Computed values

Within DFT-LDA, antiperovskite Sc3InN [Pm-3m] (-3% uniaxial strain along [111], other dimensions held) (remark: without LO-TO splitting) is found to have a highest optical phonon frequency at Γ of 543 1/cm. Within GGA-PBEsol, Hg3S4Se2Zn3 [P3m1, #156] is found to have a formation enthalpy of -0.44 eV per atom.